* alpha-Al2O3 [R-3c], C on Al's site next to interstitial O, charge +2, spin 1/2, about C1 symmetry, nucleus: O with 1 O at 1.40 Å and 1 C at 1.41 Å, part of the defect, 2.08 Å from the atom with the most spin: HSE06 (remark: the sign means little, as η is near 1) electric quadrupole interaction constant eQV_zz/h of O-17 17.7 MHz, electric field gradient asymmetry parameter 0.97
* amorphous SiO2 with 4.1 OH per nm², GeH4 adsorbed, 1.45 nm² cell, gas at 10 Pa: transition-state theory on HSE06-D3(BJ)//r²SCAN+rVV10 (remark: not checked against measurements; one patch of a glass that a learned potential made; the reference surface relaxed to a lower form; the slab has a lower form) log10 θ$_{mol}$,eq (fractional, non-reactive) at 250 °C -7.0
* clean InN(10-10) surface, reaction In(CH3)3(g) → In(CH3)2* + CH3* (dissociative adsorption; In(CH3)2 goes to the N atom and CH3 to the In atom) at two bonded surface atoms (bare In and bare N), 1.61 nm² simulation cell: r²SCAN+rVV10 zero-point energy correction to the adsorption energy before reaction 0.03 eV, zero-point energy correction to the reaction energy from the separated reactants to the product 0.06 eV
* amorphous InGaZnO4, O atom (bonded to 1 In, 1 Ga and 2 Zn; 3.56 Å from the defect) at an O vacancy (charge 0; the missing O was bonded to 1 In, 1 Ga and 2 Zn; nearest metals Ga at 1.8 Å, In at 2.3 Å, Zn at 2.5 Å, Zn at 2.5 Å and Zn at 3.2 Å): r2SCAN (remark: not checked against measurements; a learned potential made the glass; with the core hole its sign may differ) initial-state O 1s core-level shift (CLS) from the mean O binding energy in the defect-free film -0.04 eV, initial-state O 1s core-level shift (CLS) from the same atom's binding energy in the pristine structure -0.18 eV
* Ru(CO)$_{2}$ adsorbed on the Ru(10-11) surface: RPBE//rev-vdW-DF2 (remark: the same calculation in rev-vdW-DF2 missed its lab check) formation energy ΔE$_{f}$ with respect to solid ruthenium and gaseous CH$_{4}$, H$_{2}$O and H$_{2}$ 3.13 eV
* C + Pt system (two neutral atoms in free space), lowest state identified, atoms colliding head-on, vs. initial relative kinetic energy: scalar-relativistic PBE0 (remark: not checked against measurements; lacks spin-orbit coupling, which matters here) distance of closest approach at 1 eV 1.287 Å, distance of closest approach at 3 eV 1.253 Å, distance of closest approach at 10 eV 1.167 Å, distance of closest approach at 30 eV 1.032 Å, distance of closest approach at 100 eV 0.840 Å
* the reaction AlF2* → AlF* + F* on Al/Co-terminated CoAl(110): harmonic transition-state theory on rev-vdW-DF2 (remark: this method missed its lab check on barriers) log10(k$_{f}$/s⁻¹) at 200 °C 5.9, log10(k$_{f}$/s⁻¹) at 300 °C 7.1, log10(k$_{f}$/s⁻¹) at 400 °C 8.0, log10 of the reverse reaction rate per site in s⁻¹ at unit coverages and 300 °C 11.7
* the reaction SiH4* + Cl* → SiH3* + HCl* on Co/Si-terminated CoSi(100) precovered with 8.5 Cl per nm², 1.17 nm² cell: optB88-vdW//rev-vdW-DF2 (remark: the same calculation in rev-vdW-DF2 missed its lab check on clean surfaces' barriers; the barrier may be too high, as the path starts above the reactants' lowest state; the surface itself rearranges; the layer rearranges into a higher form than its reference, and a lower one may exist; it binds differently on the clean surface) E$_{TS}$(covered) − E$_{TS}$(clean), both relative to the gas phase 3.69 eV
* wurtzite AlN [P6$_{3}$mc], H$_{\mathrm{i}}$-C$_{\mathrm{N}}$, charge -1, spin 1/2, about Cs symmetry, nucleus: N with 4 Al at 1.87 to 1.90 Å, 2.62 Å from the atom with the most spin: r²SCAN on HSE06 geometries (remark: this charge is never the stable one; in a test radical the isotropic part was over 25% off the all-electron value) isotropic ¹⁴N hfcc 9.54 MHz, dipolar hyperfine coupling T of ¹⁴N (A∥ = A$_{iso}$ + 2T) 1.70 MHz
* MgO [Fm-3m], Sc on Mg's site, charge +1, no free-carrier scattering, 1e20 defects/cm³: r²SCAN + T-matrix and Boltzmann transport (remark: this method missed its lab check on dopants that give free carriers) average phonon-defect relaxation rate 1/τ at 2 THz, mass mismatch only 0.072 ns⁻¹, average phonon-defect relaxation rate 1/τ at 3 THz, mass mismatch only 0.45 ns⁻¹, average phonon-defect relaxation rate 1/τ at 4 THz, mass mismatch only 2.0 ns⁻¹, average phonon-defect relaxation rate 1/τ at 6 THz, mass mismatch only 34 ns⁻¹, average phonon-defect relaxation rate 1/τ at 8 THz, mass mismatch only 51 ns⁻¹, average phonon-defect relaxation rate 1/τ at 12 THz, mass mismatch only 14 ns⁻¹
* gaseous triisopropoxooxovanadium (VO(OiPr)3), C atom (bonded to H, O and 2 C; one of 3 alike), free molecule: r²SCAN+rVV10 C–H bond length 1.10 Å, C–O bond length 1.43 Å, C-C bond distance 1.52 Å
* amorphous InGaZnO_x (In/Ga/Zn molar ratio 2/1/2), O atom (bonded to 3 In and 1 Zn; 2.73 Å from the defect) at an O vacancy holding one H (charge +1; as H on metal; the missing O was bonded to 1 In, 1 Ga and 1 Zn; nearest metals Ga at 1.8 Å, Zn at 1.9 Å, In at 2.2 Å, In at 3.5 Å and Ga at 3.5 Å): r2SCAN (remark: such values missed their lab check; a learned potential made the glass; the sign means little, as η is near 1) ¹⁷O C_Q -2.10 MHz, quadrupolar asymmetry parameter η$_{Q}$ 0.92